Crystal; Case; Functional; Remark; Eb(H) referenced to H interstitial 5.4 Å inside a-HfO2, bound > 0, EF = EV of a-In2O3 [eV]; H binding energy relative to interstitial H 5.4 Å into a-HfO2, positive if bound, EF at the CBM of a-In2O3 [eV]
an O vacancy with added H near the interface of amorphous HfO2 on amorphous In2O3; 2.0 Å into the amorphous HfO2 from interface 1; r²SCAN; "one site in one model; includes a wider rearrangement of the stack; a lower structure may be missing; the passivant doesn't stay bonded at the defect; not checked against measurements"; 0.42; 0.42